First-principles data

amorphous HfO2 with 6.7×10¹⁴ OH/cm², reaction O-H* + Mo(NMe2)4 → O-Mo(NMe2)3* + HNMe2 (Mo(NMe2)4 = tetrakis(dimethylamido)molybdenum), 1.19 nm² surface unit cell, gas-phase pressure of 10 Pa by transition-state theory on ωB97M-V//r2SCAN+rVV10 (remark: r2SCAN+rVV10 missed its lab check on sticking probabilities; a spin crossing wasn't calculated; a structure isn't fully relaxed; its electronic state is in doubt; one patch of a glass that a learned potential made; the path was followed in a higher electronic state) -> Arrhenius activation energy E_a with the adsorbed state as initial state, T = 250 °C 0.21 eV, log10(k/s⁻¹) from the adsorbed state at 250 °C 11.2
bare ruthenium(10-10), reaction HfCl4 → HfCl4* (between the inhibitors) at a full inhibitor layer of (dimethylamino)trimethylsilane (bound by SiMe3(NMe2) → SiC5H14N* + ½ H2; 2.2 per nm²), 0.92 nm² surface unit cell by r2SCAN+rVV10 (remark: not checked against measurements; r2SCAN+rVV10's magnetism here may be an artefact) -> reaction energy from the separated reactants to the adsorbed products -2.41 eV
bare Cu(111), reaction HfCl4 → HfCl3* + Cl* at a full inhibitor layer of 1-hexene (bound by BuCHCH2 → C6H11* + ½ H2; 2.7 per nm²), less one molecule per cell,, 1.48 nm² cell, gas at 10 Pa by transition-state theory on r2SCAN+rVV10 (remark: not checked against measurements; the inhibitors move aside, over an unknown barrier; with estimated vibrations) -> Arrhenius activation energy E_a with the adsorbed state as initial state, T = 250 °C 0.21 eV, log10 of the pre-exponential factor for the reaction from the adsorbed state in s⁻¹ at 250 °C 13.1, log10(k/s⁻¹) from the adsorbed state at 250 °C 11.1, log10 k_r (reverse reaction, k_r in s⁻¹) at 250 °C 12.1, log10 of forward reaction events per site per second at 250 °C, disregarding the reverse reaction 4.1
bare W(110), reaction Hf(NMe2)4 → Hf(NMe2)3* + NMe2* (Hf(NMe2)4 = tetrakis(dimethylamido)hafnium) at a full inhibitor layer of 1-hexene (bound by BuCHCH2 → C6H11* + ½ H2; 3.4 per nm²), 1.48 nm² cell, gas at 10 Pa by transition-state theory on optB88-vdW//r2SCAN+rVV10 (remark: not checked against measurements; from a constrained structure, not a true saddle; with estimated vibrations) -> log10(k/s⁻¹) from the adsorbed state at 250 °C -28.5
amorphous SiO2 with 4.1×10¹⁴ OH/cm², reaction O-[C3H9Si]* + Si(NCO)4 → O-Si(NCO)3* + [C3H9Si]NCO at a full inhibitor layer of (dimethylamino)trimethylsilane (bound by SiMe3(NMe2) + H* → SiC3H9* + C2H7N; 2.8 per nm²), less one molecule per cell,, 1.45 nm² surface unit cell, gas-phase pressure of 10 Pa by transition-state theory on r2SCAN+rVV10 (remark: not checked against measurements; one patch of a glass that a learned potential made; the slab has a lower form; with estimated vibrations) -> log10 of the net rate per site in s⁻¹ at 150 °C, for this reaction in the absence of competing ones -21.2, log10 of the net rate per site in s⁻¹ at 250 °C, for this reaction in the absence of competing ones -17.7, log10 of the net rate per site in s⁻¹ at 350 °C, for this reaction in the absence of competing ones -15.3
bare TiN(100), reaction [C4H9S]* + MoO2(acac)2 → acac* + [C4H9S]MoO2(acac) (MoO2(acac)2 = bis(acetylacetonato)dioxomolybdenum) at a full inhibitor layer of butanethiol (bound by BuSH → C4H9S* + ½ H2; 5.6 per nm²), less one molecule per cell,, 1.78 nm² cell by r2SCAN+rVV10 (remark: not checked against measurements; other bonds change too; the reference layer relaxed to a lower form) -> energy of the separated products relative to the separated reactants 0.78 eV